First-principles data

r2SCAN+U gives Cs2Ni(PO4)(OH) in Cc a ΔH_f of -1.99 eV atom⁻¹. r2SCAN+rVV10 gives CsGeF3 in R3m a ΔH_f of -2.65 eV atom⁻¹. DFT-r2SCAN gives Ho3Os4Ge13 in Pm-3n a ΔH_f of -0.33 eV atom⁻¹. DFT-r2SCAN gives Cs2Au2ICl5 in Pmm2 a ΔH_f of -1.20 eV atom⁻¹. r2SCAN+U gives AlU3O6(OH)6 in R-3 a ΔH_f of -2.46 eV atom⁻¹. PBE+U predicts that V2O3F in Amm2 has a ΔH_f of -2.65 eV atom⁻¹. DFT-PBE predicts that Ti2Fe3Ge2 in R3m has a ΔH_f of -0.40 eV atom⁻¹. r2SCAN+rVV10 predicts that Cs3Sb2Te3 in P-1 (without spin polarization) has a ΔH_f of -0.77 eV atom⁻¹.